Computed values

(100)-oriented intermetallic LaSc2Ga2 surface (I4/mmm, #139), 6.6 Å film by r²SCAN => surface energy γ 1.3 J m⁻²
CdHgS2 (cadmium mercury sulfide) (I-42d, #122), (110) facet, 8.3 Å film by GGA-PBEsol => electron affinity (EA) 4.6 eV
Pb3Zr2TiO9 (lead zirconium titanium oxide) (P3m1, #156), neutral oxygen vacancy (next to 1 Ti), 30-atom cell, from the pure elements by LDA (remark: doubtful: it includes the strain energy of another functional's geometry) => formation energy 5.1 eV
AsGa3PSb (Cmc2_1, #36) by GGA-PBEsol => bulk elastic modulus 66 GPa
6H-barium ruthenate (P6_3/mmc, #194), manganese incorporated on the ruthenium sublattice (site 2 of 2), 1 in 6 by GGA-PBEsol (remark: doubtful: the cells may be in different spin or electronic states, so their differences needn't come from the stated change) => substitution energy -2.4 eV
Ti3Cu2O (titanium copper oxide) (P4_132, #213), neutral titanium vacancy, 24-atom cell by r²SCAN => DOS within ~0.4 eV of EF 0.868 states/eV per atom
MgSn2ZnO4 (magnesium tin zinc oxide) (Pm, #6), nitrogen incorporated on the oxygen sublattice (site 1 of 4), 1 in 16 by DD-r2SCANH => calculated max. energy gap near EF 1.699 eV, calculated HOMO-LUMO energy gap ΔEHL 0.844 eV, total spin moment per cell 0.999 μB, maximum atom-resolved spin moment 0.287 μB
Cd3ZnSn2O8 (cadmium zinc tin oxide) (Imm2, #44), aluminum incorporated on the tin sublattice, 1 in 4 by HSE06 (remark: doubtful) => total spin moment per cell 1 μB
MnCl2Br2 (P-1), neutral H interstitial, 30-atom cell, from the pure elements by r2SCAN+rVV10 (remark: doubtful: it includes the strain energy of another functional's geometry) => formation energy -0.7 eV
Hf6CuTe2 (hafnium copper telluride) (P-62m, #189), (10-10) facet, 19.5 Å film by GGA-PBEsol => surface energy γ 1.5 J m⁻²
intermetallic Pd12In3Sn (P4/mmm, #123), lead incorporated on the indium sublattice (site 1 of 2), 1 in 6 by GGA-PBEsol => DOS within ~0.4 eV of EF 0.695 states/eV per atom
CrRu3 (P-6m2), Mo substituting for Cr, 1 in 9 by r2SCAN+rVV10 => DOS within ~0.4 eV of EF 0.987 states/eV per atom